[HSE06 ΔSCF on r²SCAN geometries] amorphous InGaZnO4 of low density (4.75 g/cm³), O atom (of a hydroxyl; neighbours Ga at 1.81 Å (which has 4 O), Zn at 1.96 Å (4 O); H at 1.034 Å; 1.03 Å from the defect) at interstitial H (charge +1; as a hydroxyl; nearest metals Ga at 2.2 Å, Zn at 2.3 Å, Zn at 2.4 Å, In at 3.1 Å and Ga at 3.1 Å) (remark: a learned potential made the glass; includes a lasting rearrangement of the glass; without the cell's charged background, about 0.2 eV higher per unit of positive charge): O 1s core-level shift (CLS) from the mean O binding energy in the pristine film = 1.46 eV
[r²SCAN ΔSCF] quartz (SiO2) (space group P3221), hafnium substitutional on silicon paired with a phosphorus substitutional on silicon, charge +1, atom: O with 1 P at 1.51 Å and 1 Hf at 2.00 Å, 1.5 Å from the defect (remark: such values missed their lab check): ΔBE(O 1s) vs. defect-free bulk = 1.64 eV, initial-state O 1s binding-energy shift with respect to the pristine crystal = 1.94 eV, ΔEB(O 1s) due to final-state effects (vs. the pristine host) = -0.30 eV